Simulation summary

Formula	System	Theory	Remark	Difference of the As 3d binding energy from that of gaseous AsH3 (the solid's counted from the valence band maximum of Si, and the gas's from the vacuum level) [eV]
SiO₂ on (110) silicon	added As atom (bonded to 2 O at 1.77 Å and 1 Si at 2.45 Å; 1.5 Å into the amorphous SiO2 from the interface) at a Si dangling bond (backed by two O and one Si) with As in place of the Si (charge 0; 1.5 Å into the amorphous SiO2 from the interface) in a stack	HSE06 ΔSCF	atoms' shifts narrowly missed their lab check; one small model of the interface	-6.24